According to AFQMC on cohesion (with the RPA's size correction), SrCa2P2 (P-3m1) has a cohesive energy by AFQMC of 3.735 eV per atom and a share of the cohesive energy that comes from correlation of 36 %.
According to AFQMC on cohesion (with the RPA's size correction), CaZn2N2 (P-3m1, trigonal) has a cohesive energy by AFQMC of 3.40 eV per atom and a share of the cohesive energy that comes from correlation of 56.3 %.
At the AFQMC on cohesion (with the RPA's size correction) level, Na3OCl (Pm-3m, cubic) shows a cohesive energy by AFQMC of 3.174 eV per atom and a share of the cohesive energy that comes from correlation of 36 %.
According to AFQMC on cohesion (with the RPA's size correction), InGaAsP (R3m) has a cohesive energy by AFQMC of 3.348 eV per atom and a share of the cohesive energy that comes from correlation of 49 %.
At the AFQMC on cohesion (with the RPA's size correction) level, ilmenite NaSbO3 (R-3) shows a cohesive energy by AFQMC of 4.19 eV per atom and a share of the cohesive energy that comes from correlation of 49.2 %.
At the AFQMC on cohesion (with the RPA's size correction) level, dolomite-type MgSn(BO3)2 shows a cohesive energy by AFQMC of 5.922 eV per atom and a share of the cohesive energy that comes from correlation of 31 %.
At the AFQMC on cohesion (with the RPA's size correction) level, BaAg2Se2 (P-3m1) shows a cohesive energy by AFQMC of 3.563 eV per atom and a share of the cohesive energy that comes from correlation of 41 %.
At the AFQMC on cohesion (with the RPA's size correction) level, LiGaSnSe4 (I-4, tetragonal) shows a cohesive energy by AFQMC of 3.41 eV per atom and a share of the cohesive energy that comes from correlation of 42.8 %.
According to AFQMC on cohesion (with the RPA's size correction), BaSrNBr (R-3m, rhombohedral) has a cohesive energy by AFQMC of 3.92 eV per atom and a share of the cohesive energy that comes from correlation of 44 %.
At the AFQMC on cohesion (with the RPA's size correction) level, SiPN3 (P21, monoclinic) shows a cohesive energy by AFQMC of 5.349 eV per atom and a share of the cohesive energy that comes from correlation of 44 %.
According to AFQMC on cohesion (with the RPA's size correction), Ba3Y2O5F2 (I4/mmm, tetragonal) has a cohesive energy by AFQMC of 6.06 eV per atom and a share of the cohesive energy that comes from correlation of 30 %.
At the AFQMC on cohesion (with the RPA's size correction) level, K2NiF4-type Sr2ZrO4 shows a cohesive energy by AFQMC of 6.302 eV per atom and a share of the cohesive energy that comes from correlation of 32 %.
According to AFQMC on cohesion (with the RPA's size correction), LiBeN (P21/c, monoclinic) has a cohesive energy by AFQMC of 4.33 eV per atom and a share of the cohesive energy that comes from correlation of 33 %.
At the AFQMC on cohesion (with the RPA's size correction) level, ilmenite AgSbO3 shows a cohesive energy by AFQMC of 3.897 eV per atom and a share of the cohesive energy that comes from correlation of 56 %.
According to AFQMC on cohesion (with the RPA's size correction), SrBe3O4 (P-62c, hexagonal) has a cohesive energy by AFQMC of 5.936 eV per atom and a share of the cohesive energy that comes from correlation of 26 %.
At the AFQMC on cohesion (with the RPA's size correction) level, LN-type ZnSnO3 shows a cohesive energy by AFQMC of 4.42 eV per atom and a share of the cohesive energy that comes from correlation of 44.3 %.
At the AFQMC on cohesion (with the RPA's size correction) level, tetragonal CaTiO3 shows a cohesive energy by AFQMC of 6.35 eV per atom and a share of the cohesive energy that comes from correlation of 38 %.
According to AFQMC on cohesion (with the RPA's size correction), AgAlTe2 (I-42d) has a cohesive energy by AFQMC of 3.256 eV per atom and a share of the cohesive energy that comes from correlation of 45 %.
According to AFQMC on cohesion (with the RPA's size correction), InAl2N3 (Cmc21, orthorhombic) has a cohesive energy by AFQMC of 5.18 eV per atom and a share of the cohesive energy that comes from correlation of 40 %.
At the AFQMC on cohesion (with the RPA's size correction) level, PbSb2O6-type CaSb2O6 (P-31m, trigonal) shows a cohesive energy by AFQMC of 4.705 eV per atom and a share of the cohesive energy that comes from correlation of 47 %.
At the AFQMC on cohesion (with the RPA's size correction) level, Mg4Te3S (Pmm2) shows a cohesive energy by AFQMC of 3.27 eV per atom and a share of the cohesive energy that comes from correlation of 31 %.
At the AFQMC on cohesion (with the RPA's size correction) level, ordered Mg0.5Zn0.5SiP2 (I-4, tetragonal) shows a cohesive energy by AFQMC of 3.76 eV per atom and a share of the cohesive energy that comes from correlation of 45 %.
According to AFQMC on cohesion (with the RPA's size correction), BeGeP2 (I-42d, tetragonal) has a cohesive energy by AFQMC of 4.004 eV per atom and a share of the cohesive energy that comes from correlation of 43 %.
At the AFQMC on cohesion (with the RPA's size correction) level, MgGa2SnN4 (I-42m, tetragonal) shows a cohesive energy by AFQMC of 4.335 eV per atom and a share of the cohesive energy that comes from correlation of 49 %.